First-principles data

- ordered Al0.25In0.75Se (P1): LDA (remark: doubtful: it includes the strain energy of another functional's geometry) energy of mixing from InSe and AlSe in the C2/m structure -2.307 meV/atom